Compound & Space group & System & Theory & Remark & Electron effective mass [mₑ] \\
\hline
Bi1 H2 Lu1 O2 S2 & Pm & - & LAK & - & 0.61 \\
Na2 P1 Se4 Tl1 & I-42m & - & HSE06 & - & 1.81 \\
ordered Sr0.25Ca0.75Po & Pm-3m & (110)-plane biaxial strain: +0.5% & PBEsol & - & 0.33 \\
ordered Al0.75Ga0.25PS3Se & P1 & (001)-plane biaxial strain: -0.5% & PBEsol & - & 0.68 \\
Li5 P1 Se1 & P4/mmm & - & r²SCAN & - & 0.45 \\
rubidium tin lead bromide Rb4SnPb3Br12 & I4/m & - & PBEsol & - & 0.20 \\
rhombohedral LaAlO3 & R-3c & +1.5% shear strain between [0001] and [11-20] & PBEsol & doubtful: two programs disagree under PBEsol & 0.71 \\
ZrSnSe2S2 & P-4 & at 4.5 GPa & rSCAN & - & 0.54 \\
C4Cl3CoO4Ge & R3 & at 1 GPa & r2SCAN+rVV10 & - & 2.05 \\
C5H5ClIAs & P2_1/m & - & rVV10 & doubtful & 1.73 \\
C2 Hg1 N2 & I-42d & applied [110]–[001] shear of +3% & EV93 & - & 1.53 \\
cesium copper phosphide CsCu2P & I4_1/amd & under 0.5 GPa & AK13 & - & 0.53 \\
ordered Hg0.4Zn0.6Se0.8Te0.2 & Imm2 & - & r²SCAN & doubtful: the gap is so narrow that the bands may be inverted & 0.04 \\
InAl5NAs5 & Pmm2 & - & r²SCAN & - & 0.20 \\
Ge1 Hf1 O10 Zr3 & R3m & - & r²SCAN & doubtful & 4.06 \\
C9H11ClN2O & P-1 & - & r2SCAN+D4 & doubtful & 4.96 \\